Calculated properties

With HSE, we obtain for a 2D sheet of TaGaOCl4 [C2] (1 layer) (remark: doubtful: it includes the strain energy of another functional's geometry) a heat of formation of -1.6 eV per atom.

With GGA-PBEsol, we obtain for the (100) surface of W4Cr5 [I4/mmm] (8.9 Å film) a N(E) within ~0.2 eV of E_F of 0.976 states/eV per atom.

Calculations on an antimony dopant on a mercury site (Sb(Hg)) (site 2 of 2) in CdHg3Te4 [Pmn2_1] (1 in 12) with HSE yield a theoretical widest gap in the density of states around E_F of 0.602 eV and a theoretical HOMO-LUMO energy gap ΔE_HL of 0.000 eV.

Calculations on the (100) surface of Ta2VRu5 [Pbam] (13.3 Å film) with HSE yield an electron work function of 4.0 eV.

Calculations on the (001) surface of ZrVGe [I4/mmm] (14.4 Å film) with GGA-PBEsol yield a N(E) within ~0.2 eV of E_F of 0.668 states/eV per atom.

With SOGGA, we obtain for the (110) surface of Zn2SeTe [I-42d] (18.6 Å film) a CBM depth below vacuum of 3.9 eV.

With r²SCAN, we obtain for an iron dopant on a beryllium site (Fe(Be)) in BeCu [Pm-3m] (1 in 16) an a-axis lattice constant of 2.691 angstrom, an avg. dopant–NN distance (8 neighbors) of 2.401 angstrom and a change in cell volume per atom of 1.976 %.

Calculations on BaCuBSe3 [C2/m] with r²SCAN (remark: doubtful) yield a hole effective mass (harmonic mean over directions) of 0.741 mₑ.